{"formula": "V_O–H pair near the orthorhombic Hf0.5Zr0.5O2(100)/amorphous SiO2 heterointerface", "case": "z = 1.9 Å into amorphous SiO2, with z = 0 at interface 1", "xc": "DFT-HSE06", "remark": "one site in one model; the defect moves or rebonds away from this site; a nearby site is lower; a lower state of another sort isn't counted; the passivant doesn't stay bonded at the defect; not checked against measurements", "binding energy (positive if bound) relative to interstitial H 2.8 Å into the amorphous SiO2 (Fermi level at the VBM of orthorhombic Hf0.5Zr0.5O2) [eV]": -0.43}